Calculated properties

Crystal; Symmetry; Theory; Theoretical least direct gap [eV]; Theoretical band gap with spin-orbit coupling [eV]; Theoretical least direct gap with spin-orbit coupling [eV]
FrTaB2O6; Pmn21; HSE06; 5.26; 4.92; 5.18